*Ta(CH<sub>3</sub>)<sub>3</sub>Cl<sub>2</sub> → *Ta(CH<sub>3</sub>)<sub>2</sub>Cl<sub>2</sub> + *CH<sub>3</sub> on the Al-terminated (110) facet of Al<sub>3</sub>Ta; rev-vdW-DF2 (remark: this method missed its lab check; DFT didn't follow the whole path); transition-state energy referenced to the vapor-phase reactant: -0.23 eV
SiF₂I₂(ads) → SiFI₂(ads) + F(ads) on Si-terminated IrSi(011) (axes b < a < c); RPBE//rev-vdW-DF2 (remark: only an estimate, as no saddle converged); transition-state energy referenced to the vapor-phase reactant: 0.96 eV
surface reaction NH<sub>3</sub>_ads → NH<sub>2</sub>_ads + H_ads on Mo(110) with 1.8 × 10¹⁴ cm⁻² of preadsorbed CH<sub>2</sub>CHCH<sub>2</sub>, periodic surface cell of 1.12 square nanometres; r²SCAN+rVV10//rev-vdW-DF2 (remark: the same calculation in rev-vdW-DF2 missed its lab check on clean surfaces' barriers; any barrier to entering the layer is left out); transition-state energy referenced to the vapor-phase reactant: -0.39 eV
reaction Ru(PhEt)(chd)* → Ru(cyclo[CH2CHCHCHCHCH])(PhEt)* + H* on Ru(0001) precovered with 7.5 O per nm², 1.59 nm² cell, PhEt: ethylbenzene, chd: 1,3-cyclohexadiene; optB88-vdW//rev-vdW-DF2 (remark: the same calculation in rev-vdW-DF2 missed its lab check on clean surfaces' barriers; any barrier to entering the layer is left out); transition-state energy referenced to the vapor-phase reactant: -1.27 eV
reaction Rh(C2H4)2(acac)* → Rh(C2H4)(acac)* + C2H4* on Rh(111), acac: acetylacetonate; RPBE//rev-vdW-DF2 (remark: it probably has a faster way to split; DFT didn't follow the whole path); transition-state energy referenced to the vapor-phase reactant: 0.98 eV
the reaction HCOOH* → COOH* + H* on Ir(111) precovered with 11.6 F per nm², 1.03 nm² cell; optB88-vdW//rev-vdW-DF2 (remark: the same calculation in rev-vdW-DF2 missed its lab check on clean surfaces' barriers; any barrier to entering the layer is left out); transition-state energy referenced to the vapor-phase reactant: -0.89 eV
decomposition of adsorbed HCl to Cl and H adatoms on Si-terminated tetragonal-phase MoSi<sub>2</sub>(112) already carrying 9.7 F adatoms per square nanometer, periodic surface cell of 1.24 square nanometres; RPBE//rev-vdW-DF2 (remark: the surface itself rearranges; may include a further rebuilding of the surface; any barrier to entering the layer is left out); transition-state energy referenced to the vapor-phase reactant: 0.86 eV
the reaction Al(EtCp)(CH3)2* → Al(EtCp)(CH3)* + CH3* on Al/Ni-terminated NiAl(110); RPBE//rev-vdW-DF2 (remark: the top lies below the separated reactants or products); transition-state energy referenced to the vapor-phase reactant: 0.59 eV
dissociation of adsorbed SiBr<sub>3</sub>CH<sub>3</sub> into adsorbed SiBr<sub>3</sub> and CH<sub>3</sub> on the Si-terminated C54 TiSi<sub>2</sub>(111) surface; RPBE//rev-vdW-DF2; transition-state energy referenced to the vapor-phase reactant: 2.08 eV
bond scission in Al(C<sub>2</sub>H<sub>5</sub>)<sub>3</sub>* to give Al(C<sub>2</sub>H<sub>5</sub>)<sub>2</sub>* and C<sub>2</sub>H<sub>5</sub>* on the Al<sub>3</sub>Sc(111) slab terminated by Al and Sc and precovered with scandium at 10.3 atoms/nm², periodic surface cell of 1.16 square nanometres; rev-vdW-DF2 (remark: this method missed its lab check on clean surfaces' barriers; the saddle has no imaginary mode on a rigid slab; the surface itself rearranges; the program warned about an electronic state); transition-state energy referenced to the vapor-phase reactant: -2.27 eV; ΔE<sub>TS</sub> relative to the clean surface (gas-phase reference for both): -1.02 eV
reaction Cu(iPr-amd)* → Cu(CH3CH(CH2)NC(CH3)NCH(CH3)CH3)* + H* on Al-terminated θ-CuAl2(001) precovered with 3.8 CH3 per nm², 1.83 nm² cell, iPr-amd: N,N'-diisopropylacetamidinate; optB88-vdW//rev-vdW-DF2 (remark: the same calculation in rev-vdW-DF2 missed its lab check on clean surfaces' barriers; the surface itself rearranges; the search may have missed a lower arrangement of the layer); transition-state energy referenced to the vapor-phase reactant: -2.82 eV; ΔE<sub>TS</sub> relative to the clean surface (gas-phase reference for both): 0.10 eV
*SiCl<sub>3</sub>OCH<sub>3</sub> → *CH<sub>3</sub>O + *SiCl<sub>3</sub> on the Si-terminated (10-12) facet of TaSi<sub>2</sub>; RPBE//rev-vdW-DF2 (remark: DFT didn't follow the whole path); transition-state energy referenced to the vapor-phase reactant: 1.09 eV